AgBi2CuIn12 (I4/mmm) by r2SCAN => volume per atom 25 Å³ per atom
GaS (gallium monosulfide) (R-3m), Ge dopant on a Ga site, 1 in 14 by r²SCAN+rVV10 (remark: doubtful: it includes the strain energy of another functional's geometry) => energy of substitution 2.3 eV